Simulation summary

[HSE06] InLaN2 (No. 26): magnetic moment = 0.00 μB per atom
[r2SCAN+rVV10] RuSrGe (No. 129): magnetic moment = 0.00 μB per atom
[r2SCAN] Hg3Ni (No. 164): magnetic moment = 0.00 μB per atom
[r2SCAN+rVV10] Li9La2Mg3As7 (P-6): magnetic moment = 0.00 μB per atom
[r2SCAN+D3] Ga4CuCo3 (No. 229): magnetic moment = 0.28 μB per atom
[r2SCAN+U] Ca4Ni3VP8O28 (No. 1) (remark: the magnetic order is undecided): magnetic moment = 0.02 μB per atom
[r2SCAN] Ta4ZrH2S (No. 129): magnetic moment = 0.00 μB per atom
[HSE06] AlMn4Cu7CaGe3Se16 (No. 1): magnetic moment = 0.00 μB per atom
[r2SCAN] Cr2CuB2 (I-4m2): magnetic moment = 0.00 μB per atom
[r2SCAN+rVV10] Ag2PbHgTe4 (R-3m): magnetic moment = 0.00 μB per atom
[r2SCAN] Ga3PtNi2 (No. 19): magnetic moment = 0.00 μB per atom
[PBEsol] Dy6Ni16Si7 (Fm-3m) (remark: 4f moments left out): magnetic moment = 0.00 μB per atom
[r2SCAN] RuSc5S4 (No. 87) (remark: the magnetic order is undecided): magnetic moment = 0.00 μB per atom
[r2SCAN+rVV10] SnVO7P (No. 2): magnetic moment = 0.00 μB per atom
[r2SCAN+rVV10] OsSbAs (Pmn21): magnetic moment = 0.00 μB per atom
[r2SCANh] Sn4HfBe5Cu4Li6S20 (No. 82): magnetic moment = 0.00 μB per atom